First-principles data

amorphous InGaZnO4, Ga atom (bonded to 5 O; to 4 O without the defect; 3.93 Å from the defect) at interstitial H (charge -1; as a hydroxyl; nearest metals Zn at 2.4 Å, In at 2.6 Å, In at 2.6 Å, Zn at 2.8 Å and In at 3.2 Å); LAK on r2SCAN geometries (remark: such values missed their lab check; a learned potential made the glass; it may ionize in a larger cell; metals trap two of the electrons, and in HSE06 such forms are almost never as stable as charge +1; includes a lasting rearrangement of the glass; the sign means little, as η is near 1); ⁷¹Ga quadrupolar coupling constant C_Q: -17.4 MHz